First-principles data

Within DFT (LDA), Cu<sub>2</sub>Ni (P-62m) (remark: doubtful: it includes the strain energy of another functional's geometry) is found to have a formation energy of 0.1 eV per atom.
AlSc<sub>2</sub>Y<sub>3</sub>N<sub>6</sub> (P4/mmm) was studied in PET-MAD-S 1.6 (machine-learned potential), where its formation energy equals -1.8 eV per atom.
Within r²SCAN+rVV10, MgGeZn<sub>2</sub>S<sub>4</sub> (Pmm2) is found to have a formation energy of -0.8 eV per atom.
CuNaSc<sub>2</sub>O<sub>4</sub> (R-3m) (1 + 1 superlattice) was studied in vdW-DF-cx, where its formation energy equals -2.7 eV per atom.
TiMgO<sub>3</sub> (C2/m) was studied in DFT-PBEsol, where its formation energy equals -3.0 eV per atom. Measurements on TiMgO3 (geikelite, R-3) find a formation enthalpy of -1572.8 kJ/mol (298.15 K).
Within DFT-PBEsol, AlGaSc (P4/nmm) is found to have a formation energy of -0.5 eV per atom.
Ru2Pt (I4/mmm) was studied in vdW-DF-C09, where its formation energy equals 0.0 eV per atom.
Zn<sub>5</sub>S<sub>4</sub>Te (R3m) was studied in SCAN+rVV10, where its formation energy equals -0.8 eV per atom.
CdCaF<sub>4</sub> (I4<sub>1</sub>/amd) was studied in PBEsol+D3(BJ), where its formation energy equals -3.1 eV per atom.
Within DFT-r2SCAN, Sn<sub>4</sub>Rh<sub>4</sub>CaSr (Cmmm) is found to have a formation energy of -0.7 eV per atom.
LuMgNO (P4/mmm) was studied in DFT-PBEsol, where its formation energy equals -2.3 eV per atom.
Within revTPSS, RhRbCs<sub>2</sub>Cl<sub>6</sub> (Fm-3m) (remark: doubtful: it includes the strain energy of another functional's geometry) is found to have a formation energy of -1.5 eV per atom.